At the rev-vdW-DF2 level, the reaction MoH(NH3)Cp2* → Mo(NH3)Cp2* + H* on Mo/N-terminated β-Mo2N(001) shows a Mo–H distance in the transition state, breaking bond of 2.38 Å, an imaginary frequency of the transition state (magnitude, rigid slab) of 477 1/cm, a net Bader charge on the adsorbate in the activated complex of -1.61 e and an E_ZPE(TS) − E_ZPE(IS) of -0.08 eV.